Simulation summary

HSE06-D3(BJ)//r2SCAN+rVV10 gives bis(diethylamino)silane adsorbed on methylated amorphous SiO₂ with 2.8 Si-CH₃/nm² and 1.4 OH/nm² (model of SiOCH) (slab cell with a surface area of 1.45 nm²) (remark: not checked against measurements; one patch of a glass that a learned potential made; the slab may have a lower form) an E_ads of the molecule (negative = bound) of -1.09 eV.